| crystal | space group | theory | remark | mixing energy relative to LuB2 and ZrB2 in the P6/mmm structure [meV per atom] |
|---|---|---|---|---|
| ZrLu2B6 | R-3m | PW91 | doubtful: it includes the strain energy of another functional's geometry | 1.456 |